Computed values

## Ti3Zn2 [I4/mmm, tetragonal]
the RPA on formation and cohesion (on r2SCAN's orbitals) results
cohesive energy by the RPA: 3.36 eV per atom

## SrCaSn2O6 [P4/mmm]
r2SCAN results
net moment: 0.00 μB per atom

## AgBi2S5Y [C2/m, monoclinic]
HSE06 results
energy of formation: -0.81 eV per atom

## Tutton's salt Cs2Mg(SO4)2·6H2O
r2SCAN+U+rVV10 results
density: 2.79 g/cm³
energy above competing phases: -6 meV/atom
experiment: density = 2.676 g/cm³ (293 K)

## Au3Hf [Pmmn, orthorhombic]
r2SCAN results
volume: 18.0 Å³ per atom

## PdRhSb [P4/nmm, tetragonal]
the RPA on a second structure type (on r2SCAN's orbitals) results
relative energy of the half-Heusler form by the RPA: 159 meV per atom

## (0001)-oriented 2H-molybdenum ditelluride surface
r2SCAN+rVV10 results
ionization potential: 5.05 eV
experiment: ionisation energy = 4.9 eV ((0001) face, photoemission)

## Cd2S3TeZn2 [C2, monoclinic]
G0W0@r2SCAN (with r2SCAN's spin-orbit coupling added) results
calculated least direct gap by G0W0 with spin-orbit coupling: 2.30 eV
calculated excess of the least direct gap over the band gap by G0W0 with spin-orbit coupling: 0.00 eV

## O3VY [Pnma, orthorhombic]
r2SCAN+DMFT on the frontier bands at 600 K results
instantaneous local moment along one axis by DMFT on the frontier bands: 1.99 μB

## (103)-oriented Co2Ga5Nd surface [Immm, orthorhombic], treated as non-magnetic
r2SCAN results
work function: 4.22 eV

## Sc3Co8Sn [P3m1]
r2SCAN results
volume: 13.8 Å³ per atom

## Mn2Co3Si [Cmmm]
r2SCAN results
largest atomic moment: 3.30 μB
magnetisation: 1.59 T
size of the spin polarisation at Fermi level: 71 %
lead of parallel spins over the best other order: 41 meV per magnetic atom

## Ruddlesden–Popper O7Sr3V2 [I4/mmm, tetragonal]
r2SCAN+U results
calculated band gap once filled with Li: 1.08 eV

## (010)-oriented AuBaNSr surface [Cmcm, orthorhombic]
r2SCAN results
ionization potential: 3.73 eV

## β-zirconium monosilicide [Cmcm, orthorhombic]
r2SCAN results
shear modulus: 99 GPa
Young's modulus: 243 GPa

## 3R-silver gallium oxide
r2SCAN+rVV10 results
shear modulus: 48 GPa
Young's modulus: 132 GPa